| compound | symmetry | case | theory | average volume per atom [Å³/atom] |
|---|---|---|---|---|
| Nb3CO2 | P-3m1 | - | MACE-MPA-0 (machine-learned potential) | 12 |
| AgCoMn2Sb2 | R3m | - | DFT (PBE) | 19 |
| AlBNP | P3m1 | - | LAK | 12 |
| Cr3W3B | Fd-3m | - | DFT (PBE) | 13 |
| In2GaAlO6 | R3 | at 8 GPa | DFT (PBEsol) | 10 |
| Ba2SbNbTe6 | P-3m1 | at 3 GPa | DFT (PBEsol) | 31 |
| Pt2RhTe6 | C2/m | - | DFT (PBE) | 25 |
| ordered W0.5Mo0.5GeSi | Cm | +2% biaxial strain in the (001) plane | AM05 | 14 |